DFT results

Compound  Functional  Remark  Migration barrier of the Rh vacancy (along [1-10]) [eV]  Migration barrier of the Rh vacancy (along [11-1]) [eV]  Migration barrier of the Rh self-interstitial (along [1-10]) [eV]  Migration barrier of the Rh self-interstitial (along [11-1]) [eV]
Rh self-diffusion along the Σ3 (112)[1-10] symmetric tilt grain boundary in fcc Rh  PBEsol  the same calculation in r2SCAN missed its lab check  0.95  0.74  0.48  0.48